Computed values

| Formula | System | Theory | Remark | Segregation energy at the most stable site, relative to a substitutional site in bulk Al (negative = favorable segregation) [eV] |
|---|---|---|---|---|
| Cd solute atom at the [001] symmetric tilt Σ5 (210) grain boundary in face-centred cubic Al | one solute atom per 0.89 nm² | RPBE | the same calculation in r2SCAN missed its lab check | -0.48 |